DFT results

Crystal, Symmetry, System, Method, Ionization potential (IP) [eV]
strontium nickel vanadium oxide SrNi2V2O8, I41cd, "(100) surface, V-terminated, with O beneath, from the bulk band edges", r2SCAN+U, 7.14
ordered ZnGeAs0.5P1.5(11-1) slab, C2, "ZnGeAsP-terminated, with ZnGeP2 beneath, from the bulk band edges", HSE, 5.60
CaH4As2O8, P-1, "(01-1) surface, ending in H (out of HO) over O (out of HO), O, half a plane of H, As, H (out of HO), O, O (out of HO) and O, from the bulk band edges", r²SCAN, 7.51
Mg2ZnMoN4, I-42m, "(101) surface, ending in half a plane of Zn over N, from the bulk band edges", HSE, 5.45